Calculated properties

compound	symmetry	system	theory	remark	result
magnesium germanium nitride	#156	-	LDA (VWN)	doubtful: the gap is so narrow that the bands may be inverted	electron effective mass 0.12 m₀
Ga2SeS	P3m1	+2% uniaxial strain along [1-100], other dimensions held	PBE+D3(BJ)	-	mean NN distance 2.425 angstrom; minimum first-shell distance around S 2.389 angstrom; d$_{max}$ from S to its first coordination shell 2.404 angstrom